Formula  Case  Functional  Remark  Result
bare Cu(111)  reaction Ru(dmpd)2 → Ru(dmpd)* + dmpd* (Ru(dmpd)2 = bis(2,4-dimethylpentadienyl)ruthenium) at a full inhibitor layer of aniline (bound by aniline → C6H6N* + ½ H2; 5.4 per nm²), 1.48 nm² cell, gas at 10 Pa  transition-state theory on r2SCAN+rVV10  not checked against measurements; a surface atom is drawn up, over an unknown barrier; from a constrained structure, not a true saddle; with estimated vibrations  Arrhenius activation energy for reaction from the adsorbed state (250 °C) 3.41 eV; log10 of the first-order pre-exponential factor for reaction of the adsorbed species in s⁻¹ at 250 °C 14.4; log k (base 10, k in s⁻¹) for the surface reaction from the adsorbed state at 250 °C -18.5; log10 of the fraction of impinging molecules that react at 250 °C -33.6
amorphous HfO2 film surface with an areal OH density of 6.7/nm²  reaction O-H* + HfCl4 → O-HfCl3* + HCl at a full inhibitor layer of hexafluoroacetylacetone (enol) (bound by Hhfac + OH* → C5HO2F6* + H2O; 2.5 per nm²), less one molecule per cell,, 1.19 nm² surface unit cell, gas-phase pressure of 10 Pa  transition-state theory on HSE06-D3(BJ)//r2SCAN+rVV10  not checked against measurements; one patch of a glass that a learned potential made; the reference layer relaxed to a lower form; with estimated vibrations  Arrhenius activation energy for reaction from the adsorbed state (250 °C) 0.88 eV; log k (base 10, k in s⁻¹) for the surface reaction from the adsorbed state at 250 °C 4.6; log10(k_rev/s⁻¹) at 250 °C 10.3; −kB d ln k_des/d(1/T) of the gaseous product at 250 °C 0.44 eV; log10 of the desorption rate constant of the gaseous product in s⁻¹ at 250 °C 10.0; log10 of the fraction of impinging molecules that react at 250 °C 0.0